Calculated properties

FeIn2Se4 [I-42m], Ag substituting for Fe, 1 in 5 / r²SCAN / DOS near E_F (about ±0.4 eV) 0.176 states/eV per atom / spin polarization near E_F -75.64 % / net μ_spin per cell 17 μ_B / highest spin moment of any atom 3.532 μ_B